{"compound": "orthorhombic Ga2PAs", "space_group": "Pca2_1, No. 29", "system": "(110) facet, 9.6 Å thick film", "method": "DFT-PBEsol", "surface formation energy [J/m^2]": 0.8}
{"compound": "hexagonal BaRh2Sn", "space_group": "P6_3/mmc, No. 194", "system": "(10-10) facet, 11.8 Å thick film", "method": "vdW-DF3-opt2", "density of states within about 0.2 eV of the Fermi energy [states/eV per atom]": 0.784}
{"compound": "stannite copper zinc tin sulfide", "system": "Ru incorporated on the Zn sublattice (RuZn), 1/5 substitution", "method": "DFT-HSE06", "remark": "doubtful: a missing or small moment may come from starting with too little spin, or none", "theoretical widest DOS gap near the Fermi level E_F [eV]": 0.837, "theoretical energy separation between the highest filled and lowest empty states [eV]": 0.000}
{"compound": "Mn3B2", "space_group": "P4/mbm", "system": "(101) surface, 7.7 Å film", "method": "AM05", "magnetic moment per atom [μB per atom]": 0.6}
{"compound": "rhombohedral AuBi2Te", "space_group": "R-3m, No. 166", "system": "neutral missing Te atom (VTe), vs. pure elements, 28 atoms/cell", "method": "vdW-DF", "remark": "doubtful: it includes the strain energy of another functional's geometry", "E_form [eV]": -0.1}
{"compound": "trigonal In5AlN2As4", "space_group": "P3m1, No. 156", "system": "neutral missing N atom (VN) (4-fold site), vs. pure elements, 36 atoms/cell", "method": "DFT (LDA)", "remark": "doubtful: it includes the strain energy of another functional's geometry", "E_form [eV]": 0.4}
{"compound": "trigonal NiTeS", "space_group": "P3m1, No. 156", "method": "r2SCAN+D3(BJ)", "mean atomic volume [Å3/atom]": 18}
{"compound": "FeSb2O6", "space_group": "P42/mnm", "method": "DFT-PBEsol", "mean atomic volume [Å3/atom]": 12}
{"compound": "orthorhombic NiYb", "space_group": "Pnma, No. 62", "system": "(010) facet, 5.8 Å thick film", "method": "BEEF-vdW", "remark": "doubtful: the gap is so narrow that the bands may be crossed or inverted; 4f levels left out", "theoretical bandgap [eV]": 0.0}
{"compound": "rhombohedral Ag3Cu4", "space_group": "R3, No. 146", "system": "neutral missing Ag atom (VAg), 28-atom supercell, Ag-rich conditions", "method": "DFT-PBEsol", "E_form [eV]": 1.0}
{"compound": "MgZrN2", "space_group": "Pnma", "method": "HISS", "theoretical smallest direct gap [eV]": 3.102}
{"compound": "tetragonal Sr4Zn8SnGeSi6", "space_group": "I-42m, No. 121", "method": "DFT-r2SCAN", "E_f [eV per atom]": -0.3}
{"compound": "monoclinic AuSn4Sb2", "space_group": "C2/m, No. 12", "system": "(100) facet, 5.9 Å thick film", "method": "MACE-MPA-0 (machine-learned potential)", "surface formation energy [J/m^2]": 0.2}
{"compound": "orthorhombic HfPtSi", "space_group": "Pnma, No. 62", "system": "Fe incorporated on the Pt sublattice (FePt), 1/8 substitution", "method": "HSEsol", "remark": "doubtful: the moment doesn't fit the electron count, so bands are partly filled on this k-mesh", "theoretical energy separation between the highest filled and lowest empty states [eV]": 0.000, "total magnetic moment per cell [Bohr magnetons]": 2.5, "highest spin moment of any atom [Bohr magnetons]": 2.690}
{"compound": "W3MoS4Te4", "space_group": "Cm", "system": "sheet, 2 layers", "method": "DFT (LDA)", "electron affinity [eV]": 4.1}
{"compound": "monoclinic Cd4ZnHgS4Se2", "space_group": "Cm, No. 8", "method": "Stillinger-Weber (force field)", "bulk modulus K [GPa]": 63}